Simulation summary

* ZrCl4 adsorbed on dehydrated a-SiO2 with strained, exposed Si sites and a free OH density of 1.4 nm⁻², coverage 0.69 per nm², reacted: split into ZrCl3 (on O) and Cl (on Si), 1 Zr-Cl bond opened: HSE06-D3//r2SCAN+rVV10 (remark: the same calculation in r2SCAN+rVV10 missed its lab check; one small patch, and a learned potential made the glass; the surface is metastable, as it has a lower form; other products may be lower) reaction energy for chemisorption from the gas, with reaction at the surface (negative = exothermic) -3.22 eV
* SiMe3(NHSiMe3) adsorbed on bare monoclinic HfO2(-111), coverage 0.76 per nm², reacted: split into SiC3H9 (on O) and SiC3H10N (on Hf), 1 Si-N bond opened: r2SCAN+rVV10 (remark: not checked against measurements; other products may be lower) reaction energy for chemisorption from the gas, with reaction at the surface (negative = exothermic) -2.40 eV